| crystal | case | functional | remark | Mo 3d5/2 XPS peak position on a Fermi-referenced binding-energy scale calibrated with one measured line [eV] | Mo 3d5/2 chemical shift referenced to the substrate's own Mo 3d5/2 line [eV] |
|---|---|---|---|---|---|
| clean (110) surface of molybdenum | surface Mo atom (bonded to 10 Mo, and to Cl of the adsorbate; level with the adsorbate-free surface's top heavy atom; one of 5 alike) beside the adsorbed product of the step TiCl4 → TiCl3* + Cl*, areal coverage of 0.89 per square nanometer | RPBE ΔSCF on r2SCAN+rVV10 geometries | its lab check passed, but had no case like this; the product may have lower forms | 227.73 | -0.17 |